crystal  symmetry  theory  average volume per atom [A^3/atom]
Pd₄Ag₃  Immm  r2SCAN  15.9
RuTeSe  P2₁3  r2SCAN  20.0